DFT results

Crystal & Case & Functional & Minimum Cl–O interatomic distance in charge state +5 [Å] \\
\hline
Y$_{3}$Al$_{5}$O$_{12}$ garnet & Cl$_{i}$ & DD-RSH-CAM & 1.45 \\